monoclinic rhodium silicide (RhSi) [P21/c], (001) face, t_film = 5.1 Å; DFT-PBEsol (remark: doubtful: it includes the strain energy of another functional's geometry); specific surface energy: 1.67 J m-2
rhombohedral ordered InP0.8As0.2 (11-20) [R3m], t_film = 6.4 Å; DFT-PBE; ionization potential (IP): 5.16 eV